| Formula | Functional | Remark | Result |
|---|---|---|---|
| cubic TiW(110) [bcc (110)]/cubic SiGe(110) interface | r2SCAN+rVV10 | this method failed a lab check: work of separation | work of separation (WoS) 3.45 J/m² |
| In(101) coating on Si2N2O(110) | r2SCAN+rVV10 | this method failed its lab check | interfacial cleavage energy 1.10 J/m²; interfacial work of adhesion (bounded above by 2γ of the metal) 1.03 J/m²; equilibrium contact angle 0 ° |
| ZnO(0001) covered by Mo2B | r2SCAN with HSE06 band edges | this method failed its lab check | n-type SBH -0.52 eV; p-type SBH 3.02 eV |
| cubic GeTe(110)/tetragonal CuInS2(101) | r2SCAN+rVV10 with HSE06 band edges | - | barrier height for holes going from GeTe to CuInS2 0.75 eV; barrier height for electrons going from CuInS2 to GeTe -0.15 eV |
| cubic ErAuSn(100)/cubic RbBr(100) | r2SCAN+rVV10 with HSE06 band edges | 4f levels left out | barrier height for holes going from ErAuSn to RbBr 4.87 eV; barrier height for electrons going from RbBr to ErAuSn -0.46 eV |
| Si(110) covered by VSi2, with segregated Au | r2SCAN with HSE06 band edges | this method failed its lab check | n-type SBH 0.61 eV; p-type SBH 0.50 eV |
| Si(110) covered by PdGa5 | DFT-r2SCAN | - | energy per unit interface area 0.57 J/m² |
| hexagonal NbB2(11-20)/orthorhombic Si2N2O(110) interface | r2SCAN+rVV10 | this method failed a lab check: work of separation | work of separation (WoS) 2.17 J/m² |
| Si(110) covered by V5Si3, with segregated Bi | r2SCAN with HSE06 band edges | this method failed its lab check | n-type SBH 0.49 eV; p-type SBH 0.63 eV |
| Pm-3m ThRh3(100) on C2/m AlNbO4(001) | r2SCAN+rVV10 | - | shortest film–substrate distance 2.15 Å; interfacial dipole energy 0.61 eV |
| Al2Zr2O7 on top of 4H-SiC | dielectric-dependent PBE0 | a learned potential made the glass | calculated insulator bandgap Eg 6.333 eV |
| 3C-SiC(110) covered by MoN | r2SCAN with HSE06 band edges | this method failed its lab check | n-type SBH 0.19 eV; p-type SBH 2.04 eV |